TASK gives a C vacancy near the SiO2/4H-SiC(1-100) interface (1.2 Å into the 4H-SiC from interface 2, at a site bonded to 4 Si) (remark: one site in one model; the same calculation in HSE06 missed its lab check) an effective correlation energy U (charge 0) of 1.62 eV.